First-principles data

Calculations on PbO [Imm2] (+0.8% biaxial strain in the (001) plane) with DFT (r2SCAN) yield a cell parameter a of 3.601 Å, a lattice parameter b of 13.98 Å, a c-axis length of 4.785 Å, a crystallographic density D_x of 9.235 g/cc, a ⟨d_NN⟩ of 2.275 Å and a shortest bond length from Pb to its first coordination sphere of 2.250 Å. Measurements on unstrained PbO (phase not stated) find a density of 9.3 g/cm³.
Calculations on Ag2Hg2S5Sc2Te [P1] with PET-OMAD-S (machine-learned potential) (remark: without LO-TO splitting) yield a highest Γ-point phonon frequency of 357 cm⁻¹.
With DFT (r2SCAN), we obtain for Al2InGaAsSb3 [Amm2] (remark: without LO-TO splitting) a highest Γ-point phonon frequency of 323 cm⁻¹.
Calculations on Au6AgPd [Cmmm] (on the lattice of Au6LiAg) with MS-B86bl yield a calculated bandgap of 0.00 eV.
Calculations on CoHfNiZr [Amm2] (+1% (001) biaxial strain) with PET-OMat-S (machine-learned potential) (remark: without LO-TO splitting) yield a highest Γ-point phonon frequency of 210 cm⁻¹.
With DFT (r2SCAN), we obtain for Cr2NTa [Cmmm] an E_f of -0.32 eV per atom.
With DFT (r2SCAN), we obtain for Al6P2AsSb3 [P3m1] a directionally averaged hole effective mass (harmonic mean) of 0.300 m_e.
Calculations on Ti2ZrMoN4 [P-6m2] with OFR2 yield a density of electronic states g(E) within roughly 0.2 eV on either side of the Fermi level of 0.779 states/eV per atom.
Calculations on Co2PtTi [P4/mmm] (-1.5% (001) biaxial strain) with DFT (r2SCAN) (remark: doubtful) yield a lowest zone-center optical phonon frequency (negative if imaginary) of 149.7 cm⁻¹.
Calculations on CaCdHgF6 [Imm2] with SevenNet-l3i5 (machine-learned potential) yield a Voigt–Reuss–Hill shear modulus of 25.31 GPa, an isotropic Young's modulus in the Voigt–Reuss–Hill (VRH) scheme of 69.59 GPa, a Poisson's ratio ν_H in the Hill approximation of 0.375, a longitudinal sound velocity v_l (polycrystalline) of 4.581 km s⁻¹, a polycrystalline transverse sound velocity of 2.051 km s⁻¹ and an elastic Debye temperature θ_D of 283.7 K.
With DFT (PBEsol), we obtain for ordered TiIn0.5Al0.5 [I-4m2] an elastic constant C13 of 50.72 GPa, an elastic constant C33 of 216.7 GPa, an elastic constant C44 of 57.85 GPa, a Drude ħω_p (rms average over x, y and z) of 2.244 eV, a basal-plane Drude plasma energy ħω_p of 2.066 eV and a free-carrier plasma energy in the c direction of 2.562 eV.
Calculations on Ag2Li2P2Sr [R-3m] with DFT (PBEsol) yield an elastic constant C33 of 125.4 GPa, an elastic constant C44 of 29.08 GPa, a Poisson's ratio ν_H in the Hill approximation of 0.264, a longitudinal sound velocity v_l (polycrystalline) of 4.640 km s⁻¹, a polycrystalline transverse sound velocity of 2.628 km s⁻¹ and an elastic Debye temperature θ_D of 332.2 K.